[LDA] FeSb2 [Pnnm]: formation energy per atom = 0.0 eV/atom [expt.: formation enthalpy = -15.1 kJ/mol (298 K)]
[GGA-PBE] Al2TaNbO8 [Cm] (remark: doubtful): m_h* (harmonic average over directions) = 1.325 m0
[GGA-PBE] Sc3AlN4 (11-20) [R-3m], 7.8 Å film: γ_surf = 2.6 J/m^2
[GGA-PBE] TiCu, (100) film, about 8 Å thick, with Co for the outermost Cu: DOS within ~0.2 eV of E_F = 1.089 states/eV per atom, DOS spin polarization near E_F = -17.66 %, max. atomic spin moment m_s = 0.852 Bohr magnetons
[PET-OMAD-S (machine-learned potential)] Ta2NbW5C2N6 [I4mm] (remark: doubtful: it relaxed to a cell whose proportions differ from the given one's by over 8%): incompressibility = 318 GPa
[GGA-PBEsol] trigonal BaSi2 [P-3m1], (11-20) surface, 10.2 Å film: vacuum work function = 2.9 eV
[GGA-PBE] Ta2N [P-3m1]: formation energy per atom = -0.8 eV/atom [expt.: Ta2N (phase not stated): formation enthalpy = -65 kcal/mol (298 K)]
[GGA-PBE] Mn2AlSb, (100) film, about 10 Å thick (on the ordered crystal's own axes), with Bi for the outermost Sb: mean distance to the closest neighbouring atom = 2.594 Å, geometric thickness (center to center of the outermost atoms) = 9.473 Å, shortest interatomic distance between a substituted site and the remainder of the film = 2.785 Å
[GGA-PBE] Pt2GeSi (010) [Pmc2_1], 18.3 Å film: vacuum work function = 4.6 eV
[LDA] MgSnCS (11-20) [R3m], 5.7 Å film: conduction band minimum below the vacuum level = 3.5 eV
[GGA-PBE] TiSn2Se6, sheet: DOS within ~0.4 eV of E_F = 0.244 states/eV per atom
[HSE] rutile TiO2 (100) [P4_2/mnm], 9.2 Å film: conduction band minimum below the vacuum level = 4.7 eV [expt.: TiO2 (rutile, P42/mnm): electron affinity = 3.9 eV (approximate)]